[r2SCAN+U+rVV10] KAg2MnBr6 (space group P1, no. 1): computed bandgap energy = 0.11 eV
[r2SCAN+rVV10] ScTe2 (space group Cmcm): computed bandgap energy = 0.00 eV
[HSE06] Rb4Pu3ZrS8 (space group R-3m, no. 166): computed bandgap energy = 0.00 eV
[HSE06] C3H5N5 (space group P21/c, no. 14): computed bandgap energy = 4.93 eV